Calculated properties

[DFT-HSE06] thallium dilead pentabromide (TlPb₂Br₅) (I4/mcm, no. 140): computed minimum direct energy gap = 3.77 eV
[DFT-HSE06] TlCuBr₄ (P4/m, no. 83): computed minimum direct energy gap = 0.72 eV